First-principles data

We ran GGA-PBE on ZrTi₂ (I4/mmm) and found that its mass density is 5.353 g/cc, its ⟨dNN⟩ is 2.900 angstrom, its cell length a is 2.996 angstrom, its c lattice constant is 12.92 angstrom and its average distance from the Ti site to its 14 nearest neighbors is 3.161 angstrom.

When TaSiC₂ (P3m1) is calculated with GGA-PBEsol, the mass density is 7.972 g/cc, the ⟨dNN⟩ is 1.956 angstrom, the cell length a is 3.210 angstrom, the c lattice constant is 21.77 angstrom and the average distance from the Ta site to its 4 nearest neighbors is 2.061 angstrom.